Simulation summary

DFT (PBEsol) predicts that Ni2CuSn (No. 216) (at 8 GPa) has a density of states N(E) averaged over approximately EF ± 0.2 eV of 0.532 states/eV per atom and an average Fermi velocity of 6.331 10⁵ m/s.

HSE06@PBE predicts that ordered Hf0.5Zr0.5O2 (No. 7) has a calculated minimum direct band gap of 6.292 eV.

rev-vdW-DF2 predicts that ordered MnGeSe1.5Te0.5 (No. 6) has an average distance from the Mn site to its first coordination shell of 2.961 Å.

vdW-DF-cx predicts that La2NiO4 (No. 69) has a total magnetic moment per atom of 0.00 μB per atom.

DFT (r2SCAN) gives WCo3PtNi3 (No. 115) (+2% [110] uniaxial strain) a density of states N(E) averaged over approximately EF ± 0.2 eV of 0.734 states/eV per atom, a near-EF spin polarization of -21.87 %, a largest local spin magnetic moment μ_spin of 1.723 μ_B, an E_strained − E_unstrained of 3.007 meV atom⁻¹ and a uniaxial stress σ (positive in tension) of 4.182 GPa.

HSE06@PBE gives a sheet of As4P3Br3 (-2.4% uniaxial strain along a shortest lattice vector) a calculated minimum direct band gap of 1.779 eV.

DFT (PBEsol) predicts that MnP-type NiGe ((001)-plane biaxial strain: -2%) has a maximum distance from Ge to its first-shell neighbors of 2.496 Å and an out-of-plane strain normal to (001) of 2.708 %.

PBE+D4 predicts that K4LiGaF8 (C2/m) (remark: doubtful) has a direction-averaged hole mass mh (harmonic mean) of 5.956 m_0.

DFT (PBEsol) gives ordered Ga0.5Al0.5N (No. 160) a calculated energy gap of 2.67 eV.

HSE06@PBE gives CdZn3S2Te2 (Cmm2) a calculated energy gap of 1.49 eV.

DFT (PBE) predicts that 3C-SiC (F-43m) has a ΔE (vs. Cm phase) of -627.0 meV atom⁻¹.

r²SCAN+rVV10 gives ReWS4 (P-6m2) (on the lattice of TaWS4) a total magnetic moment per atom of 0.14 μB per atom.